Formula & Symmetry & System & Method & Remark & Result \\
\hline
ZnWO4 & P2/c & Sn substituting for Zn, 1 in 4 & r²SCAN & - & ΔE_sub 1.99 eV \\
Ga2Ru2Sc & P4/mbm, No. 127 & Sn_{Ga}, 1-in-12 replacement & GGA-PBEsol & - & ΔE_sub 0.84 eV \\
MoHfN2(0 1 0) surface & Pnma, No. 62 & film thickness 4.5 Å & r²SCAN & - & average DOS within approximately ±0.2 eV of the Fermi level 0.512 states/eV per atom \\
orthorhombic VBaS3(1 1 0) surface & - & film thickness 11.5 Å & r²SCAN & doubtful: this method may have relaxed the cell to another structure than the given one & highest spin moment of any atom 0.980 μ_B \\
Zn2Cd2S3Se & R3m, No. 160 & In_{Cd} (site 1 of 2), 1-in-8 replacement & r²SCAN & - & lattice parameter along the a axis 4.030 angstrom; cell parameter along the c axis 40.08 angstrom; ⟨d_NN⟩ (dopant site, 4-fold coordination) 2.560 angstrom; lattice volume change on a per-atom basis 1.165 % \\
ReOF2 & C2/m, No. 12 & nanosheet, 1L & SevenNet-l3i5 (machine-learned potential) & doubtful: it includes the strain energy of another functional's geometry & heat of formation -1.78 eV/atom \\
IrV3(1 1 0) surface & Fm-3m, No. 225 & film thickness 8.4 Å & HSE06 & - & average DOS within approximately ±0.2 eV of the Fermi level 0.581 states/eV per atom \\
Ga5In3P7As & Pmm2, No. 25 & Al_{Ga} (site 4 of 5), 1-in-10 replacement & N12 & doubtful: it includes the strain energy of another functional's geometry & ΔE_sub -0.06 eV \\
TiNb2Zn6 & P6/mmm & neutral Ti-on-Nb antisite, 27-atom cell & r²SCAN & - & average DOS within approximately ±0.4 eV of the Fermi level 0.577 states/eV per atom \\
Nb2Na2Se3S & P3m1, No. 156 & - & r²SCAN & - & directionally averaged hole effective mass (harmonic mean) 0.690 m_e \\
SrCuSF & P4/nmm & (100) surface, 5.8 Å film & SG4 & doubtful: it includes the strain energy of another functional's geometry & specific surface energy 0.66 J/m² \\
Zn5Cd2BeTe8 & R3m, No. 160 & v_{Te}^{0} (site 3 of 8), cell size N_atoms = 48 & r2SCAN+D3(BJ) & - & calculated width of the largest electronic gap close to E_F 1.175 eV; calculated gap between the highest occupied and lowest unoccupied levels 1.175 eV \\
SnRuLa(0 0 1) surface & C2/m, No. 12 & film thickness 5.0 Å & PET-OMAD-S (machine-learned potential) & - & specific surface energy 0.67 J/m² \\
Cu2B2SSe3 & C2 & Zn substituting for Cu, 1 in 8 & r²SCAN & - & ΔE_sub 1.38 eV \\
AlGa5N4As2 & Cm, No. 8 & v_{Ga}^{0} (site 3 of 5), cell size N_atoms = 36 & r²SCAN & - & displacement d_max of the most displaced host atom 0.516 angstrom \\
Zn2HgBeTe4 & I-4, No. 82 & Cu_{i}^{0}, 32-atom supercell, referenced to the pure elements & r2SCAN+D4 & - & ΔE_f 2.22 eV \\